DFT results

[r²SCAN+rVV10] scacchite (MnCl2) (R-3m): cohesion energy = 3.70 eV per atom [expt.: cohesive energy = 240.4 kcal/mol]
[G0W0 from r²SCAN, plus r²SCAN's shift by spin-orbit coupling] Au₂K₂S₄Sn (P-1, triclinic), structure relaxed with r2SCAN+rVV10: computed E_g^dir = 3.37 eV